[r²SCAN, of the electrons alone, at long wavelengths] monoclinic LiCuZrS3 (Cm): optical birefringence = 0.189, RI = 2.985
[r2SCAN] tetragonal Cu2AuVSe4 (P-42m): formation energy from the elements = -0.48 eV/atom
[r2SCAN] Ca2MnZnSb2F2 (R3m): atomic volume = 21.5 Å³/atom
[r2SCAN] hexagonal YZnGa (P63mc): ρ(300 K) = 19.5 μΩ-cm
[r2SCAN] trigonal KSc2AsTe2 (P-3m1): theoretical minimum direct band gap = 0.98 eV
[r2SCAN] hexagonal SrHg2 (P6/mmm): ρ = 9.45 g/cm³, decomposition energy ΔEd (compound minus competing phases) = -45 meV atom⁻¹, E_coh = 1.47 eV/atom, electronic DOS g(EF) = 0.54 per eV per atom
[HSE06] orthorhombic Rb2TlSn3F9 (Amm2): theoretical band gap = 4.45 eV
[evGW0] monoclinic CsHf(OH)5 (Cm): theoretical band gap = 7.98 eV
[r²SCAN+rVV10] MgTiCl6 (R3): formation energy from the elements = -2.01 eV/atom
[r²SCAN+rVV10] cubic germanium monosulfide (GeS) (P213): ρ = 3.88 g/cm³, decomposition energy ΔEd (compound minus competing phases) = 66 meV atom⁻¹, E_coh = 3.80 eV/atom; vs measured: GeS (Pnma): cohesive energy 715 kJ/mol (heats of formation); GeS (amorphous): density 3.31 g/cm³ (freshly precipitated powder)
[a calculation of effective masses (r²SCAN on HSE06's structure, without spin-orbit coupling)] AgScSe2 (R-3m): effective hole mass mh* along the direction of smallest mass = 0.29 mₑ, mh* along the heaviest direction = 0.74 mₑ, VB1–VB2 splitting at the VBM = 0.00 eV, minimum CB to CB+1 separation ΔE_min around the CBM = 1.07 eV, minimum energy spacing between the highest and second-highest valence bands near the band edge = 0.00 eV, energy of the lowest opposite-spin conduction state above the conduction band minimum = 0.00 eV
[r2SCAN] cubic PtSnSe (P213): atomic volume = 21.0 Å³/atom
[r²SCAN, from the optical spectrum] cubic NaTcO3 (Pm-3m): free-carrier plasma energy = 4.28 eV
[r²SCAN+rVV10] monoclinic ZnBr3Cl (P21/m) (remark: without LO-TO splitting): highest phonon wavenumber at q = 0 (without LO–TO splitting) = 250 cm-1
[r²SCAN+rVV10] trigonal Mg2Zn2Ta2O9 (P-3c1): atomic volume = 10.8 Å³/atom
[PBEsol, quasi-harmonic to first order] LaIrSi3 (I4mm): αL (directional mean, 300 K, PBEsol) = 8.1 ×10⁻⁶ K⁻¹, mean linear CTE (300–1000 K, PBEsol) = 8.8 ×10⁻⁶ K⁻¹, Grüneisen γ (PBEsol, 300 K) = 1.51, αV BT (300 K, PBEsol) = 3.19 MPa/K
[r2SCAN] YSc2Zr2Si3 (Cmcm): magnetization M = 0.00 Bohr magnetons per atom
[r2SCAN] tetragonal Th2Pb (I4/mcm): atomic volume = 32.2 Å³/atom
[r2SCAN] ilmenite TiSnO3: electron effective mass in the lightest direction = 1.65 mₑ, electron effective mass in the heaviest direction = 1.99 mₑ, DOS effective mass of electrons mde = 8.73 mₑ, energy separation to the next conduction band at the CBM = 0.35 eV, minimum CB to CB+1 separation ΔE_min around the CBM = 0.04 eV, effective hole mass mh* along the direction of smallest mass = 0.42 mₑ
[a learned potential, which relaxed it where DFT didn't] monoclinic AgAuO2 (P21/c): equilibrium volume predicted by a machine-learned interatomic potential = 13.98 Å³/atom, E_form (relaxed and evaluated with an ML potential) = -0.143 eV/atom, energy above hull after MLIP-only relaxation = -64 meV atom⁻¹
[PBEsol] LiPd (P-6m2): phonon-limited resistivity along the most conductive direction at 300 K = 2.73 μΩ-cm, ρ_max/ρ_min over crystal directions = 3.52, line resistivity at 8 nm linewidth and 300 K (square cross-section) = 7.8 μΩ-cm
[r²SCAN with independent particles and optB86b-vdW's gap] SnO (Pca21): ε∞ (IPA) = 6.74, variation of the optical absorption onset with polarisation = 0.18 eV
[r2SCAN] hexagonal ScMgSi (P-62m): highest magnetic moment on any atom = 0.39 μ_B, saturation magnetisation μ_0M_s = 0.18 T, abs((N_↑ − N_↓)/(N_↑ + N_↓)) at EF = 11 %, E(lowest non-FM order) − E(FM) = 7 meV per magnetic atom
[PBEsol] MgCu2-type SrPt2: superconducting coherence length in the clean limit = 463 nm, λ × mean-squared phonon energy = 72 meV², superconducting gap variation over the Fermi surface = 58 %, London penetration depth λL in the clean limit = 53 nm, logarithmic average phonon frequency ω_log = 11.1 meV